According to DFT (PBEsol), orthorhombic Hg$_{2}$STe [#26] has a Hill-averaged shear modulus G$_{H}$ of 13.60 GPa, a Young's modulus (Voigt–Reuss–Hill average) of 37.33 GPa, a Poisson's ratio from the Hill-averaged bulk and shear moduli of 0.372, a v$_{L}$ (polycrystal) of 2.928 km/s, a transverse acoustic velocity v$_{T}$ in polycrystalline form of 1.320 km/s and a θ$_{D}$^el of 142.9 K.
According to Stillinger-Weber (force field), rhombohedral Hg$_{2}$Zn$_{3}$S$_{5}$ [#160] has a Hill-averaged shear modulus G$_{H}$ of 27.79 GPa, a Young's modulus (Voigt–Reuss–Hill average) of 75.36 GPa, an elastic modulus C$_{11}$ of 131.2 GPa, an elastic modulus C$_{12}$ of 67.85 GPa, an elastic modulus C$_{13}$ of 64.30 GPa and an elastic modulus C$_{33}$ of 128.5 GPa.
At the rVV10 level, trigonal Mo$_{2}$W$_{2}$S$_{5}$Te$_{3}$ [#156] shows a Hill-averaged shear modulus G$_{H}$ of 34.40 GPa, a Young's modulus (Voigt–Reuss–Hill average) of 84.82 GPa, an elastic modulus C$_{11}$ of 173.9 GPa, an elastic modulus C$_{12}$ of 38.80 GPa, an elastic modulus C$_{13}$ of 14.93 GPa and an elastic modulus C$_{33}$ of 60.25 GPa.
At the DFT (r2SCAN) level, tetragonal BeFe$_{2}$Si [#123] (remark: doubtful: differences from other cells or methods may come from unequal k-meshes, smearings or other settings) shows a Hill-averaged shear modulus G$_{H}$ of 122.3 GPa, a Young's modulus (Voigt–Reuss–Hill average) of 312.4 GPa, an elastic modulus C$_{11}$ of 334.4 GPa, an elastic modulus C$_{12}$ of 172.5 GPa, an elastic modulus C$_{13}$ of 179.1 GPa and an elastic modulus C$_{33}$ of 370.7 GPa.